DFT results

Compound  System  Method  Remark  E_vac − E_F [eV]
chromium telluride CrTe2  sheet, uniaxially strained in-plane by +1%, normal to a shortest lattice vector  GGA-PBE  -  5.1
GeGaSbTe4  sheet  HSE  doubtful: this k-mesh is coarse for a metal  4.5